Computed values

Ti4NiGaN2 (P-6m2, hexagonal) / BEEF-vdW / average DOS within approximately ±0.2 eV of the Fermi level 0.762 states/eV per atom
HgMnSeTe (P3m1, trigonal) / DFT-PBEsol / average DOS within approximately ±0.2 eV of the Fermi level 0.200 states/eV per atom / spin polarization near the Fermi level -58.06 % / maximum spin magnetic moment on a single atom 4.326 Bohr magnetons